Calculated properties

With r2SCAN+rVV10, we obtain for a NiBaO2(100) slab (#63) (14.1 Å film) a γ_surf of 1.50 J/m².
Calculations on Se_Te⁰ (site 5 of 6) in Zn7SeTe6 (#160) (42-atom cell, from the pure elements) with WC (remark: doubtful: it includes the strain energy of another functional's geometry) yield a formation energy of -0.42 eV.
With SCAN+rVV10, we obtain for IrTaHf2 (#123) a density of electronic states g(E) within roughly 0.2 eV on either side of the Fermi level of 0.860 states/eV per atom and an average vF of 3.880 10⁵ m/s.
With r2SCAN, we obtain for PuRh3 (Pm-3m) a density of electronic states g(E) within roughly 0.4 eV on either side of the Fermi level of 2.438 states/eV per atom.
Calculations on Hf substituting for Y (next to 2 Pt, 1 S and 3 Se) in Y4PtSe2S (P2/m) (1 in 16) with r2SCAN yield a density of electronic states g(E) within roughly 0.4 eV on either side of the Fermi level of 0.517 states/eV per atom.
Calculations on Co_Ge in magnesium germanium diarsenide (MgGeAs2) (#122) (1 in 10) with PBEsol yield a calculated energy gap between occupied and unoccupied states of 0.000 eV.
Calculations on a Sn2InAg3(010) slab (#63) (8.5 Å film) with r2SCAN yield a mean distance to the closest neighbouring atom of 2.843 angstrom, a film thickness t from the outermost nuclear positions of 8.189 angstrom and a shortest nearest-neighbor distance of 2.767 angstrom.
With PBEsol, we obtain for Li substituting for Zn in SrAgZnSi2 (I-4m2) (1 in 5) a substitution energy E_sub of -0.25 eV.